Calculated properties

tetragonal CsRbEu$_{2}$Bi$_{2}$ (P4mm)
functional: r2SCAN+SOC
total spin magnetisation (μ₀M_spin): 0.59 T

cubic Ba$_{4}$CeV$_{3}$O$_{12}$ (Im$\bar{3}$m)
functional: r2SCAN+SOC
total spin magnetisation (μ₀M_spin): 0.13 T

Co3FeS4 (P-43m)
functional: r2SCAN+SOC
total spin magnetisation (μ₀M_spin): 0.24 T

Fe3Ni12Si (P4/mmm)
functional: r2SCAN+SOC
total spin magnetisation (μ₀M_spin): 1.14 T

Ti3MnCo4 (R-3m)
functional: r2SCAN+SOC
total spin magnetisation (μ₀M_spin): 0.77 T

hexagonal Sc$_{2}$CrAl$_{3}$ (P6$_{3}$/mmc)
functional: r2SCAN+SOC
total spin magnetisation (μ₀M_spin): 0.35 T

B2 HfCo (Pm$\bar{3}$m)
functional: r2SCAN+SOC
total spin magnetisation (μ₀M_spin): 0.35 T

fcc Fe (Fm$\bar{3}$m)
functional: r2SCAN+SOC
total spin magnetisation (μ₀M_spin): 2.67 T
lab value: Fe (fcc, Fm-3m): saturation moment per atom = 2.5 μB (film, metastable fcc, epitaxial, high-spin, lattice constant 3.65 A)

MnAg2Zn4 (Cmmm)
functional: r2SCAN+SOC
total spin magnetisation (μ₀M_spin): 0.41 T

Zr2FeIr (Fm-3m)
functional: r2SCAN+SOC
total spin magnetisation (μ₀M_spin): 0.18 T

cubic AlV$_{2}$Te$_{4}$ (Fd$\bar{3}$m)
functional: r2SCAN+SOC
total spin magnetisation (μ₀M_spin): 0.31 T

cubic CoNi$_{7}$ (Fm$\bar{3}$m)
functional: r2SCAN+SOC
total spin magnetisation (μ₀M_spin): 0.95 T

LuNi4Au (F-43m)
functional: r2SCAN+SOC
total spin magnetisation (μ₀M_spin): 0.19 T

cubic TaMnCoRu (F$\bar{4}$3m)
functional: r2SCAN+SOC
total spin magnetisation (μ₀M_spin): 1.04 T

cubic TaMoCo$_{4}$ (F$\bar{4}$3m)
functional: r2SCAN+SOC
total spin magnetisation (μ₀M_spin): 1.17 T

cubic Ni$_{3}$PdO (Pm$\bar{3}$m)
functional: r2SCAN+SOC
total spin magnetisation (μ₀M_spin): 0.41 T